Computed values

r²SCAN with HSE06 band edges gives an interstitial Co atom in cubic AlGa3P4 (space group P-43m, cubic) (alloy with ordered site occupancies, growth conditions best suited to forming the defect, μ_Co − μ_Co(elemental) = -0.33 eV) (remark: a lower state may be missing; not checked against measurements) an E_form at the VBM (q = +2) of 1.21 eV, an E_form at the VBM (q = +1) of 1.09 eV, an E_form at the VBM (q = 0) of 2.61 eV, an E_form at the VBM (q = -1) of 4.45 eV and a defect formation energy at mid-gap of 2.24 eV.